Simulation summary

| crystal | space group | case | functional | density of states within about 0.4 eV of the Fermi level [states/eV per atom] |
|---|---|---|---|---|
| Y$_{6}$Ag$_{4}$AlGa | C2/m | +0.8% biaxial strain in the (010) plane | DFT (LDA) | 0.893 |
| YPtSiGe | C2/m | - | DFT-r2SCAN | 0.293 |